[r2SCAN meta-GGA] pyrite-type NiAs2 (Pa-3), (001) surface, 8.7 Å film: work function φ = 4.98 eV
[DFT (PBE)] NbAlPb₂O₆ (P4/mmm), neutral vacant O site (VO) (next to 1 Al and 1 Nb), 30-atom cell, from the pure elements: formation enthalpy = 5.01 eV
[HSE06 hybrid DFT] alpha-cristobalite SiO2 (P41212): calculated bandgap = 7.56 eV [observed: SiO2 (amorphous, fused silica): band gap 9.0 eV (298 K)]
[DFT (PBEsol)] ZnMgHF₃ (Cmcm) (remark: without LO-TO splitting): ω_max(Γ) = 1676 cm^-1
[revPBE] Ir₃Hf, (111)-oriented slab, about 9 Å thick, with Ta for the outermost Hf: calculated bandgap = 0.00 eV
[DFT (PBEsol)] MoWTa₂ (C2/m): heat of formation = -0.08 eV atom⁻¹
[RPBE+D3] GeSSe, sheet (remark: doubtful): E_vac − E_VBM = 5.60 eV
[r2SCAN meta-GGA] InAlAs2 (R3m), Sn substituting for As (next to 1 Al and 3 In), 25% Sn: a = 4.152 Å, unit-cell edge length c = 21.57 Å, average distance from the dopant site to its 4 nearest neighbors = 2.784 Å, relative change in volume per atom = 5.053 %